DFT results

[LDA] Sb2Te3 in Pnma, sheet, 2 layers: IP = 4.87 eV
[r2SCAN] ZrWAlC in P-6m2: cell length a = 3.149 angstrom, c-axis lattice parameter = 13.96 angstrom
[HSE06] ZrSnS4, sheet: IP = 7.24 eV
[r2SCAN] Ga3Al2P4As in Cm, No. 8, (010)-oriented surface, 3.9 Å film: electron affinity (EA) = 3.70 eV